Calculated properties

HgMo3Se6 (P-6m2) by r2SCAN+rVV10 => heat of formation -0.67 eV atom⁻¹
Ta2N (P-3m1) by r2SCAN, for the best-conducting or the mean polarisation => lowest plasmon energy (best-conducting or mean polarization) 22.87 eV
cubic antiperovskite La3AlN by r2SCAN with the coupling to phonons => r2SCAN Sommerfeld coefficient 7.37 mJ/(mol K²)
LiAl(CN2)2 (C2/m) by HSE06 => atomic volume 9.8 Å³/atom